Simulation summary

| Compound | Symmetry | Case | Functional | Remark | Surface energy per unit area [J m⁻²] |
|---|---|---|---|---|---|
| (110)-oriented Ta₅Rh₄Pt surface | P4/mmm | 6.0 Å film | GGA-PBEsol | - | 2.87 |
| CaSc4Ga5 | P4/mmm | (110) surface, 4.8 Å film | r²SCAN | - | 1.09 |
| (11-20)-oriented Ga₂BP₃ surface | P3m1 | 5.4 Å film | PET-OMat-S (machine-learned potential) | - | 0.65 |
| (001)-oriented Zr₈Cu surface | I4/mmm | 8.4 Å film | vdW-DF3-opt2 | doubtful: it includes the strain energy of another functional's geometry | 1.62 |